Computed values

formula; symmetry; case; method; cubic forces at classical thermal displacements percent of harmonic; four phonon percent of heat carrying phonons scattering; tunnelling percent of conductivity
Ga2CaSrN2; #99; at a temperature of 600 K; r2SCAN; 26; 36; 16
BaSrTi2N4; P4mm; at 600 K; r2SCAN; 19; 13; 10
YH2Br; #164; at a temperature of 300 K; r2SCAN+rVV10; 19; 5; 1
Cu(IO3)2·2H2O; #14; at a temperature of 300 K; r2SCAN+rVV10; 19; 10; 17
BaGeB2Se6; P1; at 600 K; r2SCAN; 22; 12; 14
Sc4N2S3; C2/m; at 300 K; r2SCAN; 15; 10; 2
Rb3AsSe4; #62; at a temperature of 300 K; r2SCAN+rVV10; 23; 13; 39
AlZnLa3S7; #173; at a temperature of 600 K; r2SCAN; 25; 14; 27
Zr5Ge4; #92; at a temperature of 300 K; r2SCAN; 13; 4; 7
Pr2ThS5; Pnma; at 300 K; r2SCAN; 16; 4; 10
scheelite-type europium orthovanadate; -; at a temperature of 300 K; r2SCAN; 15; 3; 5
YAG (YAG); #230; at a temperature of 600 K; r2SCAN; 18; 5; 27